tetragonal La₂RuAuN (No. 123) | r²SCAN | average atomic basin volume of lanthanum from Bader analysis 21.3 Å³ | average atomic basin volume of ruthenium from Bader analysis 22.4 Å³ | average atomic basin volume of gold from Bader analysis 30.2 Å³ | average atomic basin volume of nitrogen from Bader analysis 11.4 Å³
Sc6PSe5 (C2/m) | r²SCAN | average atomic basin volume of scandium from Bader analysis 11.4 Å³ | average atomic basin volume of phosphorus from Bader analysis 27.5 Å³ | average atomic basin volume of selenium from Bader analysis 29.4 Å³
triclinic MgMn₄Si₈O₂₂ (No. 1) | r2SCAN+U | average atomic basin volume of magnesium from Bader analysis 5.0 Å³ | average atomic basin volume of manganese from Bader analysis 9.8 Å³ | average atomic basin volume of silicon from Bader analysis 2.8 Å³ | average atomic basin volume of oxygen from Bader analysis 16.0 Å³
monoclinic Ta₃O₆N (No. 8) | r²SCAN | average atomic basin volume of tantalum from Bader analysis 9.5 Å³ | average atomic basin volume of oxygen from Bader analysis 15.2 Å³ | average atomic basin volume of nitrogen from Bader analysis 14.2 Å³
orthorhombic CsZr₆CI₁₄ (No. 64) | r2SCAN+rVV10 | average atomic basin volume of cesium from Bader analysis 38.9 Å³ | average atomic basin volume of zirconium from Bader analysis 15.1 Å³ | average atomic basin volume of carbon from Bader analysis 16.7 Å³ | average atomic basin volume of iodine from Bader analysis 42.3 Å³
orthorhombic Y₂Ir₂Ag (No. 71) | r²SCAN | average atomic basin volume of yttrium from Bader analysis 15.1 Å³ | average atomic basin volume of iridium from Bader analysis 26.2 Å³ | average atomic basin volume of silver from Bader analysis 21.1 Å³
tetragonal Hf₅Co₄Zn (No. 123) | r²SCAN | average atomic basin volume of hafnium from Bader analysis 14.6 Å³ | average atomic basin volume of cobalt from Bader analysis 17.9 Å³ | average atomic basin volume of zinc from Bader analysis 18.5 Å³
tetragonal SrCuSF (No. 129) | r²SCAN | average atomic basin volume of strontium from Bader analysis 16.5 Å³ | average atomic basin volume of copper from Bader analysis 12.8 Å³ | average atomic basin volume of sulfur from Bader analysis 24.2 Å³ | average atomic basin volume of fluorine from Bader analysis 13.5 Å³
rhombohedral Ba₂Pd₆InAs (No. 166) | r²SCAN | average atomic basin volume of barium from Bader analysis 28.2 Å³ | average atomic basin volume of palladium from Bader analysis 22.7 Å³ | average atomic basin volume of indium from Bader analysis 20.8 Å³ | average atomic basin volume of arsenic from Bader analysis 18.6 Å³
Li6CdPb (R-3m) | r²SCAN | average atomic basin volume of lithium from Bader analysis 4.1 Å³ | average atomic basin volume of cadmium from Bader analysis 58.6 Å³ | average atomic basin volume of lead from Bader analysis 64.0 Å³
tetragonal LaCu₄Sb₃ (No. 123) | r²SCAN | average atomic basin volume of lanthanum from Bader analysis 24.0 Å³ | average atomic basin volume of copper from Bader analysis 15.3 Å³ | average atomic basin volume of antimony from Bader analysis 26.5 Å³
cubic HfPdAuIn (No. 216) | r²SCAN | average atomic basin volume of hafnium from Bader analysis 13.7 Å³ | average atomic basin volume of palladium from Bader analysis 19.9 Å³ | average atomic basin volume of gold from Bader analysis 22.5 Å³ | average atomic basin volume of indium from Bader analysis 17.0 Å³
tetragonal Sc₅Ga₂Te (No. 140) | r²SCAN | average atomic basin volume of scandium from Bader analysis 14.4 Å³ | average atomic basin volume of gallium from Bader analysis 29.7 Å³ | average atomic basin volume of tellurium from Bader analysis 38.4 Å³
monoclinic Ba₃SbAs (No. 14) | r2SCAN+rVV10 | average atomic basin volume of barium from Bader analysis 32.4 Å³ | average atomic basin volume of antimony from Bader analysis 59.0 Å³ | average atomic basin volume of arsenic from Bader analysis 47.6 Å³
tetragonal La₅Zn₄Sn (No. 123) | r²SCAN | average atomic basin volume of lanthanum from Bader analysis 25.7 Å³ | average atomic basin volume of zinc from Bader analysis 27.1 Å³ | average atomic basin volume of tin from Bader analysis 36.2 Å³
CH3NdO7S (P41) | r2SCAN+rVV10 | average atomic basin volume of neodymium from Bader analysis 15.9 Å³ | average atomic basin volume of hydrogen from Bader analysis 2.9 Å³ | average atomic basin volume of carbon from Bader analysis 6.3 Å³ | average atomic basin volume of sulfur from Bader analysis 3.3 Å³ | average atomic basin volume of oxygen from Bader analysis 14.7 Å³
hexagonal NbFeGe (No. 189) | r²SCAN | average atomic basin volume of niobium from Bader analysis 14.5 Å³ | average atomic basin volume of iron from Bader analysis 12.6 Å³ | average atomic basin volume of germanium from Bader analysis 16.9 Å³
monoclinic Mn₂Ni₅Zn₂ (No. 12) | r²SCAN | average atomic basin volume of manganese from Bader analysis 10.7 Å³ | average atomic basin volume of nickel from Bader analysis 12.4 Å³ | average atomic basin volume of zinc from Bader analysis 11.5 Å³
orthorhombic Y₂In₅Ge (No. 47) | r²SCAN | average atomic basin volume of yttrium from Bader analysis 16.9 Å³ | average atomic basin volume of indium from Bader analysis 26.2 Å³ | average atomic basin volume of germanium from Bader analysis 25.7 Å³
L12 Cu₃Al | r²SCAN | average atomic basin volume of copper from Bader analysis 13.7 Å³ | average atomic basin volume of aluminum from Bader analysis 7.2 Å³
monoclinic Sc₄Bi₂SbAs (No. 10) | r2SCAN+rVV10 | average atomic basin volume of scandium from Bader analysis 12.2 Å³ | average atomic basin volume of bismuth from Bader analysis 39.0 Å³ | average atomic basin volume of antimony from Bader analysis 37.5 Å³ | average atomic basin volume of arsenic from Bader analysis 33.1 Å³
monoclinic Tl₂Sn₃Te₄ (No. 12) | r2SCAN+rVV10 | average atomic basin volume of thallium from Bader analysis 35.0 Å³ | average atomic basin volume of tin from Bader analysis 28.3 Å³ | average atomic basin volume of tellurium from Bader analysis 38.2 Å³
tetragonal MnAl₃ (No. 139) | r²SCAN | average atomic basin volume of manganese from Bader analysis 17.1 Å³ | average atomic basin volume of aluminum from Bader analysis 13.4 Å³
hexagonal Zr₃Pd₂ZnAl₃ (No. 189) | r²SCAN | average atomic basin volume of zirconium from Bader analysis 14.9 Å³ | average atomic basin volume of palladium from Bader analysis 24.9 Å³ | average atomic basin volume of zinc from Bader analysis 21.8 Å³ | average atomic basin volume of aluminum from Bader analysis 14.1 Å³
triclinic RbAlP₂O₇ (No. 2) | r²SCAN | average atomic basin volume of rubidium from Bader analysis 25.4 Å³ | average atomic basin volume of aluminum from Bader analysis 3.2 Å³ | average atomic basin volume of phosphorus from Bader analysis 2.7 Å³ | average atomic basin volume of oxygen from Bader analysis 15.2 Å³
Ca2Cu(Te2O4F2)(TeO3)2 (P-1) | r2SCAN+U | average atomic basin volume of calcium from Bader analysis 11.9 Å³ | average atomic basin volume of copper from Bader analysis 12.4 Å³ | average atomic basin volume of tellurium from Bader analysis 21.4 Å³ | average atomic basin volume of oxygen from Bader analysis 15.2 Å³ | average atomic basin volume of fluorine from Bader analysis 18.3 Å³
YHfIrO6 (P-31c) | r²SCAN | average atomic basin volume of yttrium from Bader analysis 12.8 Å³ | average atomic basin volume of hafnium from Bader analysis 10.0 Å³ | average atomic basin volume of iridium from Bader analysis 11.3 Å³ | average atomic basin volume of oxygen from Bader analysis 13.8 Å³
cubic Sr₂MgRuO₆ (No. 225) | r²SCAN | average atomic basin volume of strontium from Bader analysis 15.8 Å³ | average atomic basin volume of magnesium from Bader analysis 4.3 Å³ | average atomic basin volume of ruthenium from Bader analysis 8.9 Å³ | average atomic basin volume of oxygen from Bader analysis 12.7 Å³
tetragonal PdCu₃ (No. 139) | r²SCAN | average atomic basin volume of palladium from Bader analysis 15.6 Å³ | average atomic basin volume of copper from Bader analysis 11.3 Å³
trigonal Cr₅S₆ | r²SCAN | average atomic basin volume of chromium from Bader analysis 10.1 Å³ | average atomic basin volume of sulfur from Bader analysis 22.0 Å³
trigonal SrGe₂ (No. 164) | r²SCAN | average atomic basin volume of strontium from Bader analysis 20.1 Å³ | average atomic basin volume of germanium from Bader analysis 28.0 Å³
monoclinic AgMo₃O₆(PO₄)₂ (No. 11) | r2SCAN+U | average atomic basin volume of silver from Bader analysis 19.2 Å³ | average atomic basin volume of molybdenum from Bader analysis 9.6 Å³ | average atomic basin volume of phosphorus from Bader analysis 2.7 Å³ | average atomic basin volume of oxygen from Bader analysis 14.5 Å³